rVV10 gives C7H8N4O [P2_1] (remark: without LO-TO splitting) a highest Γ-point phonon frequency of 3181 1/cm.

PET-OMat-S (machine-learned potential) gives TiMnPdCd [Pmmm] (+0.75% biaxial strain in the (010) plane) (remark: doubtful: it relaxed to a cell whose proportions differ from the given one's by over 8%) a strain-induced change in total energy of 0.927 meV per atom and a half-trace of the in-plane stress tensor (compression negative) of 1.201 GPa.

HSE06 gives AlGaTa2O8 [Cm] a computed electronic band gap of 5.68 eV.

OFR2 gives Hf2CS [P6_3/mmc] (on the lattice of Hf2CSe) an electronic DOS in a window of about ±0.2 eV centered on the Fermi energy of 0.185 states/eV per atom.